Simulation summary

amorphous-phase SiO2, θ(F) = 4.1 nm⁻², ligand transfer F* + Zn(CH3)2 → CH3* + ZnF(CH3), which hands CH3 to a top Si atom (originally bonded to 3 O and 1 F), simulation cell with a 1.45 nm² cross-section parallel to the surface by RPBE//r2SCAN+rVV10 (remark: r2SCAN+rVV10 missed its lab check on barriers; one patch of a glass that a learned potential made; the surface is metastable, as it has a lower form) → intrinsic barrier from the adsorbed state 1.44 eV, relative energy of the transition state, with the separated reactants as zero 1.76 eV, backward barrier from the adsorbed product state 1.44 eV, overall barrier including desorption (largest rise from any state to a later one) 1.76 eV
a-Al2O3 with F at an areal density of 7.2 × 10¹⁴ cm⁻², etch step *AlF2 + *O + HF(g) + HF(g) → *AlF2-F + *O-H + HF(g) (HF splitting its H-F bond over AlF2 and O, with a second HF as the proton's relay), starting bonds around the site's Al atom, in Å: r(Al–F) = 1.65 and 1.72, r(Al–O) = 1.79 and 1.82, lateral cell area 1.11 nm² by r2SCAN+rVV10 (remark: not checked against measurements; a higher saddle may lie on the way; a lower path may exist; one patch of a glass that a learned potential made; one site of one small amorphous model; the barrier may be largely the molecule's release from another site; the surface is metastable, as it has a lower form) → ΔE‡ relative to the adsorbed reactants 0.96 eV, transition-state energy minus the sum of the isolated reactant energies -1.03 eV, backward barrier from the surface-bound products 0.35 eV
Si(100)-(2×1), with one I on each dimer atom, etch step (*Si)2(*SiI)SiI + Br(g) → (*Si)2SiIBr + *SiI• (Br• breaking the Si-Si dimer bond), 1.18 nm² cell by HSE06-D3(BJ)//r2SCAN+rVV10 with a ωB97M-V cluster correction (remark: r2SCAN+rVV10 missed its lab check on barriers; includes the strain of a crowded layer; semilocal DFT tends to lower or remove radicals' barriers) → intrinsic barrier from the adsorbed state 0.87 eV, overall barrier (largest rise from any state to a later one) 1.11 eV
fluorinated monoclinic HfO2(-111) surface at a F coverage of 18.3 nm⁻², ligand transfer F* + SiF2Cl2 → Cl* + SiF3Cl, which hands Cl to a top Hf atom (originally bonded to 5 F and 3 O), simulation cell with a 1.31 nm² cross-section parallel to the surface by ωB97M-V//r2SCAN+rVV10 (remark: r2SCAN+rVV10 missed its lab check on barriers; the barrier may be largely the molecule's release from another site; the starting site has a lower form; the surface is metastable, as it has a lower form) → intrinsic barrier from the adsorbed state 1.08 eV, relative energy of the transition state, with the separated reactants as zero 0.49 eV, backward barrier from the adsorbed product state 0.67 eV